compound  symmetry  case  theory  remark  me* [m_e]
SnO  Pmn21  +6.75% shear strain between [100] and [001]  HSE06+D3(BJ)  -  0.34
C₆H₆IAs  P2₁/m, monoclinic  -  r²SCAN-L  -  1.55
Zn5SeTe4  Cm  +3% uniaxial strain along [001], other dimensions held  GGA-PBEsol  -  0.08
C₃₀H₁₈  P2₁/c, monoclinic  external pressure of 6 GPa  SCC-DFTB+LJ (tight binding)  -  3.06
COSe  R3m, rhombohedral  +4.5% biaxial strain in (101̄0), no Poisson relaxation  r²SCAN+D3(BJ)  doubtful  1.68
AgTlBr₂Cl₂  Cm, monoclinic  -  LDA  -  0.61
C₁₀H₁₄O₄Pt  P1̄, triclinic  external pressure of 4 GPa  HISS  -  2.33
BaLa₂MgS₅  I4/mcm, tetragonal  uniaxial [110] strain of +1%  GGA-PBEsol  -  0.46
ordered K₂LiAl₀.₅Ga₀.₅P₂  I222, orthorhombic  external pressure of 6 GPa  GGA-PBEsol  doubtful  0.61
La₄Ti₃O₁₂  R3̄, rhombohedral  -  GGA-PBEsol  -  1.60
HfSn2Se6  C2/m  -  r²SCAN  -  0.89
hexaiodobenzene  P2₁/c, monoclinic  -  HSE06+D3  -  0.63